First-principles data

According to DFT (r2SCAN), the Σ29 (520)[001] symmetric tilt grain boundary in fcc Rh has a shortest Rh-Rh distance of 2.33 Å.